First-principles data

Q: What does r²SCAN+rVV10 give for the (111) face of Ge7HfSe16 (P-4, no. 81)?
A: The surface energy is 0.50 J/m².